Simulation summary

| Crystal | Symmetry | Functional | Electron band mass [m₀] |
|---|---|---|---|
| SnSi5C6 | P3m1, #156 | r2SCAN | 0.42 |